DFT results

amorphous HfO₂ with 6.7 OH groups/nm², surface Hf atom (bonded to 6 O, and to N of the adsorbate; 3.0 Å below the adsorbate-free surface's top heavy atom) beside reacted Zr(NMe2)4 (turned into C8H25N4Zr (with H from the slab, on Hf and O)), 0.84 nm⁻² coverage | HSE06 ΔSCF on r²SCAN+rVV10 geometries (remark: its lab check passed, but had no case like this; one small patch, and a learned potential made the glass; its calibration, in a metal, may not carry over; other products may be lower; less sure for a transition metal in a compound) | Hf 4f7/2 binding energy (referenced to the vacuum level of the adsorbate-free surface, calibrated to one measured line) 20.91 eV